First-principles data

1. a free-standing (001) film of 4 cation layers cut from α-PbO2-type (Pbcn) GeO2, indexed on a 4.3 × 5.3 × 4.8 Å cell, bare: r2SCAN+rVV10 (remark: not checked against measurements; it may have no barrier to the lower form; only metastable) surface stress component parallel to the 4.30 Å lattice vector (positive = tensile) 1.87 N/m, surface stress σ_s perpendicular to the 4.30 Å cell vector (negative if compressive) 0.66 N/m, absolute value of the shear surface stress τ_xy with x parallel to the 4.30 Å lattice vector 0.00 N/m